* ordered In0.5Ga0.5S0.5Se0.5 [Cm, No. 8], -2.25% biaxial strain in the (001) plane: MACE-MPA-0+D3(BJ) (machine-learned potential) energy difference ΔE with respect to the unstrained lattice 2.904 meV/atom, mean in-plane stress σ∥ (positive = tensile) -0.947 GPa
* Cu8NiPt [P4/m, No. 83], +0.8% biaxial strain in the (001) plane: r2SCAN energy difference ΔE with respect to the unstrained lattice 0.676 meV/atom, mean in-plane stress σ∥ (positive = tensile) 1.074 GPa
* C3HfZr2 [P3m1, No. 156], +1.6% biaxial strain in the (0001) plane, other dimensions held: SevenNet-l3i5 (machine-learned potential) energy difference ΔE with respect to the unstrained lattice 8.576 meV/atom, mean in-plane stress σ∥ (positive = tensile) 5.105 GPa
* zinc oxide, +1% uniaxial strain along [1-100], other dimensions held: r2SCAN+D3(BJ) energy difference ΔE with respect to the unstrained lattice 0.769 meV/atom, uniaxial stress (tension positive) 2.103 GPa
* Ba2PbSiZn2 [P-6m2, No. 187], +0.75% shear strain between [1-100] and [11-20]: PET-OMat-S (machine-learned potential) energy difference ΔE with respect to the unstrained lattice 0.101 meV/atom, shearing stress (τ) 0.152 GPa
* As2Ga6InP5 [R3m, No. 160], -2.25% uniaxial strain along [11-20]: r2SCAN energy difference ΔE with respect to the unstrained lattice 4.618 meV/atom, uniaxial stress (tension positive) -3.069 GPa
* SSeTlY [P-6m2, No. 187], -1.2% uniaxial strain along [0001]: PET-MAD-S 1.6 (machine-learned potential) energy difference ΔE with respect to the unstrained lattice 0.738 meV/atom, uniaxial stress (tension positive) -0.721 GPa
* Pb3Sn3S4Se2 [P3m1], +2% uniaxial strain along [0001]: PET-OMat-S (machine-learned potential) energy difference ΔE with respect to the unstrained lattice 1.338 meV/atom, uniaxial stress (tension positive) 0.546 GPa